Crystal	Space group	Case	Theory	Remark	WF [eV]
(001)-oriented WMo<sub>2</sub>Si<sub>6</sub> surface	Fmmm, no. 69	d<sub>slab</sub> = 13.6 Å	r2SCAN+SOC	-	4.12
(111)-oriented MnIr<sub>3</sub> surface	Pm-3m, no. 221	d<sub>slab</sub> = 8.7 Å	BEEF-vdW	-	5.38
(110)-oriented SnCoGe surface	F-43m, no. 216	d<sub>slab</sub> = 14.5 Å	HSEsol	-	4.73
Mn<sub>2</sub>ZrGe<sub>2</sub>	-	(100) slab, ~8 Å thick, indexed on the ordered crystal's axes, outermost Mn replaced by Ni	DFT (r2SCAN)	doubtful	4.40
Cr2FeAl	F-43m	(110) surface, 6.0 Å film	optB86b-vdW	doubtful	4.96
(110)-oriented Sc<sub>3</sub>Ru<sub>2</sub>Al surface	P4/mmm, no. 123	d<sub>slab</sub> = 4.6 Å	DFT (r2SCAN)	-	4.03
Mn3Ni	P63/mmc	(0001) surface, 7.8 Å film	DFT (r2SCAN)	-	5.35
(100)-oriented ScHf<sub>2</sub>Si<sub>2</sub> surface	P4/mbm, no. 127	d<sub>slab</sub> = 3.5 Å	TM	-	3.64
Y5PdAl4	P4/mmm	(110) surface, 10.0 Å film	r2SCAN+SOC	-	3.35
(100)-oriented Ga<sub>2</sub>Al<sub>3</sub>O<sub>8</sub> surface	C2/m, no. 12	d<sub>slab</sub> = 4.5 Å	DFT (LDA)	-	6.74
WRh2	I41/amd	(001) surface, 11.5 Å film	hybrid DFT (HSE06)	-	4.99
(100)-oriented MgZr<sub>2</sub>Sn surface	I4/mmm, no. 139	d<sub>slab</sub> = 6.5 Å	DFT (PBEsol)	-	3.82